r2SCAN predicts that In3Sn [No. 139] has an intensity reflection coefficient at 450 nm of 88 %, an intensity reflection coefficient at 550 nm of 88 %, an intensity reflection coefficient at 633 nm of 88 % and an intensity reflection coefficient at 650 nm of 87 %. r2SCAN predicts that Co3B [No. 63] has an intensity reflection coefficient at 450 nm of 53 %, an intensity reflection coefficient at 550 nm of 55 %, an intensity reflection coefficient at 633 nm of 57 % and an intensity reflection coefficient at 650 nm of 58 %.